Calculated properties

CoPt2Ni [Pmm2] by PBEsol+DMFT → largest persistent d-electron local moment in the paramagnet 1.460 μB, largest instantaneous d-shell magnetic moment 1.868 μB